First-principles data

With rev-vdW-DF2, we obtain for the reaction SiOC(CH3)(CHC(CH3)(O))* → acac* + Si* on Rh(211) (acac: acetylacetonate) (remark: this method missed its lab check) an activation barrier from the adsorbed reactant of 0.94 eV.

Calculations on the loss of one F atom from adsorbed CF4 to the Ir(211) surface, leaving CF3* and F* with optB88-vdW//rev-vdW-DF2 (remark: the same calculation in rev-vdW-DF2 missed its lab check; the barrier may be too low, as DFT didn't follow the whole path) yield an activation barrier from the adsorbed reactant of 1.56 eV and an energy of the transition state relative to the gas-phase reactant of 1.30 eV.

With rev-vdW-DF2, we obtain for the surface step SiH2OC(CH3)(CHC(CH3)(O))* → SiHOC(CH3)(CHC(CH3)(O))* + H* on the Mo(111) surface (remark: this method missed its lab check) an activation barrier from the adsorbed reactant of 0.22 eV.

Calculations on the loss of one F atom from adsorbed CF2CO to the Ru(0001) surface, leaving CFCO* and F* with RPBE//rev-vdW-DF2 yield an activation barrier from the adsorbed reactant of 0.41 eV and an energy of the transition state relative to the gas-phase reactant of -1.77 eV.

Calculations on the decomposition of SiH3Cl* into SiH3* and Cl* over Si/Ti-terminated TiSi2(131) in the C54 phase (lattice constants ordered a < b < c) with optB88-vdW//rev-vdW-DF2 (remark: the same calculation in rev-vdW-DF2 missed its lab check; it probably has a faster way to split) yield an activation barrier from the adsorbed reactant of 0.19 eV and an energy of the transition state relative to the gas-phase reactant of -1.33 eV.

With rev-vdW-DF2, we obtain for the reaction AlH(Cp)* → AlH* + (Cp)* on Al-terminated RuAl(100) (remark: this method missed its lab check; DFT didn't follow the whole path) an activation barrier from the adsorbed reactant of 0.35 eV.

Calculations on the reaction chain-C6* → CCCCC* + C* on Si-terminated tetragonal MoSi2(112) (chain-C6: a chain of bare carbon atoms) with r²SCAN+rVV10//rev-vdW-DF2 (remark: the same calculation in rev-vdW-DF2 missed its lab check; the surface itself rearranges; only an estimate, as no saddle converged) yield an activation barrier from the adsorbed reactant of 2.05 eV.

With RPBE//rev-vdW-DF2, we obtain for the reaction SiClOC(CH3)(CHC(CH3)(O))* → acac* + SiCl* on Ni/Si-terminated NiSi(010) (axes b < a < c) (acac: acetylacetonate) an activation barrier from the adsorbed reactant of 0.23 eV.

Calculations on the reaction Ni(acac)2* → Ni(CH3C(O)CC(CH3)O)(acac)* + H* on Al/Ni-terminated NiAl(110) precovered with 12.2 Al per nm² (1.64 nm² cell, acac: acetylacetonate) with rev-vdW-DF2 (remark: this method missed its lab check on clean surfaces' barriers; an adsorbed state may be short-lived) yield an activation barrier from the adsorbed reactant of 1.31 eV.

With r²SCAN+rVV10//rev-vdW-DF2, we obtain for the reaction CHCHCH* → C2H2* + CH* on Al/Ir-terminated IrAl(110) (remark: the same calculation in rev-vdW-DF2 missed its lab check; a much lower path may exist) an activation barrier from the adsorbed reactant of 1.31 eV.

Calculations on the reaction CH3Cl* → CH3* + Cl* on Ru/Si-terminated CsCl-type RuSi(110) with rev-vdW-DF2 (remark: this method missed its lab check) yield an activation barrier from the adsorbed reactant of 1.22 eV and an energy of the transition state relative to the gas-phase reactant of 0.74 eV.